Calculated properties

Within RPBE//rev-vdW-DF2, the reaction CH2CCHCCH2* → CH2CCHCCH* + H* on Mo(111) is found to have an activation energy from the adsorbed reactant of 0.54 eV.

the loss of SiI2 from adsorbed cyclo[CH(SiI2)CHCHCHCH] to give Cp(ads) and SiI2(ads) on C49-TiSi2(021) terminated by silicon (cell setting a < c < b) was studied in optB88-vdW//rev-vdW-DF2 (remark: the same calculation in rev-vdW-DF2 missed its lab check), where its activation energy from the adsorbed reactant equals 1.04 eV.

the reaction ZrI2* → ZrI* + I* on Si-terminated ZrSi2(021) (axes c < a < b) was studied in optB88-vdW//rev-vdW-DF2 (remark: the same calculation in rev-vdW-DF2 missed its lab check), where its activation energy from the adsorbed reactant equals 0.58 eV.

the reaction cyclo[C(C(C)(CH2))CHCC(C)CHCH]* → CH2C(C)C(CHC)CHCHCC* on Ru(10-11) was studied in rev-vdW-DF2 (remark: this method missed its lab check), where its activation energy from the adsorbed reactant equals 0.48 eV.

Within optB88-vdW//rev-vdW-DF2, the reaction RhF6* → RhF5* + F* on Rh(111) (remark: the same calculation in rev-vdW-DF2 missed its lab check) is found to have an activation energy from the adsorbed reactant of 0.30 eV and a transition-state energy relative to the gas-phase reactant of -4.01 eV.

Within rev-vdW-DF2, the decomposition of chemisorbed or physisorbed Al(CH3)3F to surface-bound Al(CH3)3 and F on Al/Ir-terminated IrAl(110) (remark: this method missed its lab check) is found to have an activation energy from the adsorbed reactant of 1.76 eV.

Within RPBE//rev-vdW-DF2, the reaction acac* → CH3C(CH)O* + CH3CO* on Ir(211) (acac: acetylacetonate) is found to have an activation energy from the adsorbed reactant of 0.66 eV.

CCHCHCHCCC* dissociation into CCHCHCHC* and C2* on the Al/Ni-terminated NiAl(110) surface was studied in RPBE//rev-vdW-DF2, where its activation energy from the adsorbed reactant equals 1.15 eV.

Within rev-vdW-DF2, the decomposition of chemisorbed or physisorbed Al(C2H5)2F to surface-bound Al(C2H5)2 and F on Al/Rh-terminated RhAl(110) (remark: this method missed its lab check) is found to have an activation energy from the adsorbed reactant of 0.87 eV and a transition-state energy relative to the gas-phase reactant of -1.03 eV.

Within rev-vdW-DF2, the reaction HfCp(NH)* → HfCpN* + H* on Hf/N-terminated HfN(100) (remark: this method missed its lab check; the program warned about an electronic state; the barrier may be too low, as DFT didn't follow the whole path) is found to have an activation energy from the adsorbed reactant of 1.02 eV.